DFT results

| compound | symmetry | case | method | result |
|---|---|---|---|---|
| C16H13N3S | P-1, #2 | - | r²SCAN+rVV10 | shear modulus 5.1 GPa; Young modulus 13.5 GPa; Poisson's coefficient ν 0.33; density 1.43 g cm⁻³; bulk modulus 11.5 GPa; universal anisotropy 5.2 |
| GaNp3O12Rb2 | C2/m, #12 | 237Np Mössbauer spectrum | DFT (r2SCAN) | ⟨δ⟩ relative to NpAl2 -68 mm/s |
| CuInPdSc | F-43m, #216 | - | DFT (r2SCAN) | N_3d(E_F) of Sc in states/(eV·Sc atom) 0.91; N_4d(E_F) of Pd in states/(eV·Pd atom) 0.24; N_3d(E_F) of Cu in states/(eV·Cu atom) 0.13; N_5s(E_F) of In in states/(eV·In atom) 0.031; N_5p(E_F) of In in states/(eV·In atom) 0.52 |
| C2Hf3Zn | P6_3/mmc, #194 | - | DFT (r2SCAN) | Hf–C nearest-neighbor distance 2.23 Å; Hf–Zn nearest-neighbor distance 2.96 Å |